Computed values

crystal & space group & method & refractive indices for light polarised (along a) & refractive indices for light polarised (along b) & refractive indices for light polarised (along c) \\
\hline
AlPS4 & I222 & r2SCAN and r2SCAN+rVV10 & 2.181 & 1.866 & 1.940 \\